First-principles data

Within r²SCAN, Sc2CoAs in Amm2, orthorhombic is found to have a plasma frequency of 1.43 eV, a rms Fermi velocity of 2.35 ×10⁵ m/s, a resistivity times mean free path of 62.4 ×10⁻¹⁶ Ω m², a lowest plasma frequency of 0.85 eV, a highest plasma frequency of 1.91 eV and a resistivity times mean free path along best axis of 43.7 ×10⁻¹⁶ Ω m².

Within r²SCAN, Ta3NbW in C2/m, monoclinic is found to have a plasma frequency of 6.30 eV, a rms Fermi velocity of 4.99 ×10⁵ m/s, a resistivity times mean free path of 6.68 ×10⁻¹⁶ Ω m², a lowest plasma frequency of 6.16 eV, a highest plasma frequency of 6.50 eV and a resistivity times mean free path along best axis of 6.45 ×10⁻¹⁶ Ω m².

Within r²SCAN, Sr3Pt2Ga9 in Immm is found to have a plasma frequency of 3.55 eV, a rms Fermi velocity of 5.33 ×10⁵ m/s, a resistivity times mean free path of 22.2 ×10⁻¹⁶ Ω m², a lowest plasma frequency of 2.36 eV, a highest plasma frequency of 4.30 eV and a resistivity times mean free path along best axis of 15.7 ×10⁻¹⁶ Ω m².

Mg5Sb4 in Cmce, orthorhombic was studied in r²SCAN, where its plasma frequency equals 1.56 eV, its rms Fermi velocity equals 3.29 ×10⁵ m/s, its resistivity times mean free path equals 73.7 ×10⁻¹⁶ Ω m², its lowest plasma frequency equals 1.17 eV, its highest plasma frequency equals 1.75 eV and its resistivity times mean free path along best axis equals 60.4 ×10⁻¹⁶ Ω m².

Within r²SCAN, CeCu4Al8 in I4/mmm is found to have a plasma frequency of 3.78 eV, a rms Fermi velocity of 5.56 ×10⁵ m/s, a resistivity times mean free path of 20.6 ×10⁻¹⁶ Ω m², a lowest plasma frequency of 3.74 eV, a highest plasma frequency of 3.85 eV and a resistivity times mean free path along best axis of 19.0 ×10⁻¹⁶ Ω m².

Within r²SCAN, BaCu2Sb2 in I4/mmm, tetragonal is found to have a plasma frequency of 2.76 eV, a rms Fermi velocity of 4.58 ×10⁵ m/s, a resistivity times mean free path of 32.6 ×10⁻¹⁶ Ω m², a lowest plasma frequency of 2.52 eV, a highest plasma frequency of 2.87 eV and a resistivity times mean free path along best axis of 30.4 ×10⁻¹⁶ Ω m².

UCrGa2 in P21/m, monoclinic was studied in r²SCAN, where its plasma frequency equals 0.99 eV, its rms Fermi velocity equals 1.44 ×10⁵ m/s, its resistivity times mean free path equals 78.4 ×10⁻¹⁶ Ω m², its lowest plasma frequency equals 0.74 eV, its highest plasma frequency equals 1.26 eV and its resistivity times mean free path along best axis equals 53.2 ×10⁻¹⁶ Ω m².

Y2Pt9Al16 in Immm, orthorhombic was studied in r²SCAN, where its plasma frequency equals 3.98 eV, its rms Fermi velocity equals 6.47 ×10⁵ m/s, its resistivity times mean free path equals 21.6 ×10⁻¹⁶ Ω m², its lowest plasma frequency equals 2.13 eV, its highest plasma frequency equals 5.78 eV and its resistivity times mean free path along best axis equals 10.9 ×10⁻¹⁶ Ω m².

Sc2PtGa3 in Fmmm, orthorhombic was studied in r²SCAN, where its plasma frequency equals 3.87 eV, its rms Fermi velocity equals 4.82 ×10⁵ m/s, its resistivity times mean free path equals 17.0 ×10⁻¹⁶ Ω m², its lowest plasma frequency equals 2.77 eV, its highest plasma frequency equals 5.12 eV and its resistivity times mean free path along best axis equals 10.2 ×10⁻¹⁶ Ω m².

Within r²SCAN, NbAu4 in I4/mmm, tetragonal is found to have a plasma frequency of 6.13 eV, a rms Fermi velocity of 7.42 ×10⁵ m/s, a resistivity times mean free path of 10.3 ×10⁻¹⁶ Ω m², a lowest plasma frequency of 5.03 eV, a highest plasma frequency of 6.61 eV and a resistivity times mean free path along best axis of 9.10 ×10⁻¹⁶ Ω m².

Zr3Ni8Zn in R3m, rhombohedral was studied in r²SCAN, where its plasma frequency equals 1.96 eV, its rms Fermi velocity equals 1.77 ×10⁵ m/s, its resistivity times mean free path equals 26.0 ×10⁻¹⁶ Ω m², its lowest plasma frequency equals 1.71 eV, its highest plasma frequency equals 2.08 eV and its resistivity times mean free path along best axis equals 24.1 ×10⁻¹⁶ Ω m².

Within r²SCAN, NbMo14Al in Cmmm is found to have a plasma frequency of 4.70 eV, a rms Fermi velocity of 4.69 ×10⁵ m/s, a resistivity times mean free path of 11.5 ×10⁻¹⁶ Ω m², a lowest plasma frequency of 4.06 eV, a highest plasma frequency of 5.04 eV and a resistivity times mean free path along best axis of 9.78 ×10⁻¹⁶ Ω m².

Within r²SCAN, Ti3CoPt2 in P4/mmm, tetragonal is found to have a plasma frequency of 3.49 eV, a rms Fermi velocity of 2.83 ×10⁵ m/s, a resistivity times mean free path of 12.9 ×10⁻¹⁶ Ω m², a lowest plasma frequency of 2.13 eV, a highest plasma frequency of 4.00 eV and a resistivity times mean free path along best axis of 9.90 ×10⁻¹⁶ Ω m².

Pr3TiSb5 in P63/mcm, hexagonal was studied in r2SCAN+rVV10, where its plasma frequency equals 3.26 eV, its rms Fermi velocity equals 5.44 ×10⁵ m/s, its resistivity times mean free path equals 30.8 ×10⁻¹⁶ Ω m², its lowest plasma frequency equals 2.08 eV, its highest plasma frequency equals 4.83 eV and its resistivity times mean free path along best axis equals 16.7 ×10⁻¹⁶ Ω m².

Within r²SCAN, Y2CuAl7 in P4mm, tetragonal is found to have a plasma frequency of 3.39 eV, a rms Fermi velocity of 4.99 ×10⁵ m/s, a resistivity times mean free path of 23.4 ×10⁻¹⁶ Ω m², a lowest plasma frequency of 3.27 eV, a highest plasma frequency of 3.45 eV and a resistivity times mean free path along best axis of 22.4 ×10⁻¹⁶ Ω m².

Ba3Ir4Sn4 in I-43m, cubic was studied in r²SCAN, where its plasma frequency equals 2.46 eV, its rms Fermi velocity equals 3.07 ×10⁵ m/s and its resistivity times mean free path equals 26.8 ×10⁻¹⁶ Ω m².

La2Pd4GaSn in P-3m1 was studied in r²SCAN, where its plasma frequency equals 4.61 eV, its rms Fermi velocity equals 5.58 ×10⁵ m/s, its resistivity times mean free path equals 14.1 ×10⁻¹⁶ Ω m², its lowest plasma frequency equals 2.67 eV, its highest plasma frequency equals 5.32 eV and its resistivity times mean free path along best axis equals 11.0 ×10⁻¹⁶ Ω m².

Within r²SCAN, Ca5Rh2Sb in I4/mcm, tetragonal is found to have a plasma frequency of 2.11 eV, a rms Fermi velocity of 3.15 ×10⁵ m/s, a resistivity times mean free path of 38.4 ×10⁻¹⁶ Ω m², a lowest plasma frequency of 1.89 eV, a highest plasma frequency of 2.22 eV and a resistivity times mean free path along best axis of 35.3 ×10⁻¹⁶ Ω m².

Nb2VSe6 in P-1 was studied in r2SCAN+rVV10, where its plasma frequency equals 0.80 eV, its rms Fermi velocity equals 1.55 ×10⁵ m/s, its resistivity times mean free path equals 147 ×10⁻¹⁶ Ω m², its lowest plasma frequency equals 0.31 eV, its highest plasma frequency equals 1.23 eV and its resistivity times mean free path along best axis equals 70.3 ×10⁻¹⁶ Ω m².

Sr2Ag3Zn2 in C2/m, monoclinic was studied in r²SCAN, where its plasma frequency equals 4.61 eV, its rms Fermi velocity equals 6.38 ×10⁵ m/s, its resistivity times mean free path equals 16.0 ×10⁻¹⁶ Ω m², its lowest plasma frequency equals 3.71 eV, its highest plasma frequency equals 5.13 eV and its resistivity times mean free path along best axis equals 13.6 ×10⁻¹⁶ Ω m².

Within r²SCAN, Ce5AcN6 in C2/m, monoclinic is found to have a plasma frequency of 2.57 eV, a rms Fermi velocity of 2.17 ×10⁵ m/s, a resistivity times mean free path of 23.3 ×10⁻¹⁶ Ω m², a lowest plasma frequency of 2.49 eV, a highest plasma frequency of 2.63 eV and a resistivity times mean free path along best axis of 22.1 ×10⁻¹⁶ Ω m².

LaMnRhSi2 in I-4m2, tetragonal was studied in r²SCAN, where its plasma frequency equals 2.12 eV, its rms Fermi velocity equals 2.69 ×10⁵ m/s, its resistivity times mean free path equals 32.3 ×10⁻¹⁶ Ω m², its lowest plasma frequency equals 2.05 eV, its highest plasma frequency equals 2.25 eV and its resistivity times mean free path along best axis equals 26.3 ×10⁻¹⁶ Ω m².

Mg4PdAg5 in C2/m, monoclinic was studied in r²SCAN, where its plasma frequency equals 7.47 eV, its rms Fermi velocity equals 11.2 ×10⁵ m/s, its resistivity times mean free path equals 10.3 ×10⁻¹⁶ Ω m², its lowest plasma frequency equals 7.01 eV, its highest plasma frequency equals 8.00 eV and its resistivity times mean free path along best axis equals 9.27 ×10⁻¹⁶ Ω m².

YPd4In6 in I-42m, tetragonal was studied in r²SCAN, where its plasma frequency equals 3.30 eV, its rms Fermi velocity equals 5.23 ×10⁵ m/s, its resistivity times mean free path equals 25.7 ×10⁻¹⁶ Ω m², its lowest plasma frequency equals 3.02 eV, its highest plasma frequency equals 3.44 eV and its resistivity times mean free path along best axis equals 24.0 ×10⁻¹⁶ Ω m².

Ag4Au5Al in P4/mmm, tetragonal was studied in r²SCAN, where its plasma frequency equals 7.07 eV, its rms Fermi velocity equals 11.4 ×10⁵ m/s, its resistivity times mean free path equals 11.8 ×10⁻¹⁶ Ω m², its lowest plasma frequency equals 6.81 eV, its highest plasma frequency equals 7.20 eV and its resistivity times mean free path along best axis equals 10.7 ×10⁻¹⁶ Ω m².

MgZn2-type HoRe2 was studied in r²SCAN, where its plasma frequency equals 3.99 eV, its rms Fermi velocity equals 4.02 ×10⁵ m/s, its resistivity times mean free path equals 13.6 ×10⁻¹⁶ Ω m², its lowest plasma frequency equals 3.89 eV, its highest plasma frequency equals 4.19 eV and its resistivity times mean free path along best axis equals 11.9 ×10⁻¹⁶ Ω m².

Within r²SCAN, BaCa2Ag2In2 in R-3m, rhombohedral is found to have a plasma frequency of 3.37 eV, a rms Fermi velocity of 3.68 ×10⁵ m/s, a resistivity times mean free path of 21.4 ×10⁻¹⁶ Ω m², a lowest plasma frequency of 0.97 eV, a highest plasma frequency of 4.07 eV and a resistivity times mean free path along best axis of 15.4 ×10⁻¹⁶ Ω m².

Ag4AuZn10 in C2/m, monoclinic was studied in r²SCAN, where its plasma frequency equals 7.63 eV, its rms Fermi velocity equals 11.4 ×10⁵ m/s, its resistivity times mean free path equals 10.2 ×10⁻¹⁶ Ω m², its lowest plasma frequency equals 7.41 eV, its highest plasma frequency equals 7.87 eV and its resistivity times mean free path along best axis equals 9.67 ×10⁻¹⁶ Ω m².

NbCoB4 in P6/mmm, hexagonal was studied in r²SCAN, where its plasma frequency equals 3.51 eV, its rms Fermi velocity equals 4.21 ×10⁵ m/s, its resistivity times mean free path equals 18.1 ×10⁻¹⁶ Ω m², its lowest plasma frequency equals 2.91 eV, its highest plasma frequency equals 4.46 eV and its resistivity times mean free path along best axis equals 11.7 ×10⁻¹⁶ Ω m².

Within r2SCAN+U, SrAg3Ni4O12 in Im-3, cubic is found to have a plasma frequency of 2.36 eV, a rms Fermi velocity of 2.78 ×10⁵ m/s, a resistivity times mean free path of 31.8 ×10⁻¹⁶ Ω m² and a spin polarisation of current of 100 %.

HfIrAl2 in Cmcm, orthorhombic was studied in r²SCAN, where its plasma frequency equals 4.22 eV, its rms Fermi velocity equals 5.41 ×10⁵ m/s, its resistivity times mean free path equals 16.4 ×10⁻¹⁶ Ω m², its lowest plasma frequency equals 3.01 eV, its highest plasma frequency equals 5.38 eV and its resistivity times mean free path along best axis equals 10.6 ×10⁻¹⁶ Ω m².

Within r²SCAN, Ta5NbMn4 in P4/mmm is found to have a plasma frequency of 4.24 eV, a rms Fermi velocity of 5.03 ×10⁵ m/s, a resistivity times mean free path of 14.4 ×10⁻¹⁶ Ω m², a lowest plasma frequency of 3.05 eV, a highest plasma frequency of 4.72 eV and a resistivity times mean free path along best axis of 11.9 ×10⁻¹⁶ Ω m².